Computed values

Formula; System; Theory; Maximum pull-back force F_max(HfF₃) [eV/Å]; Upward displacement of the HfF₃ at maximum restoring force [Å]; HfF₃ exit angle relative to the normal as it clears the surface [°]; Lateral kinetic energy of HfF₃ as it clears the surface [eV]; Internal kinetic energy E_kin,int of HfF₃ on clearing the surface [eV]; Slab kinetic energy as HfF₃ clears the surface [eV]
rearranged form of bare monoclinic HfO2(001), then modified (O replaced by 2 F: 2.8 per nm²); recoil ejection of HfF3 from the surface, kick along the outward normal to the group HfF3 as a whole with ligands that it shared with its neighbours, which has 4 Hf-O and 3 F-Hf bonds to the surface and whose Hf lies 1.60 Å below the highest atom, 1.06 nm² cell at 0 K, one trajectory after a recoil of 30.52 eV; r²SCAN molecular dynamics; 8.95; 0.68; 16; 0.21; 0.46; 6.26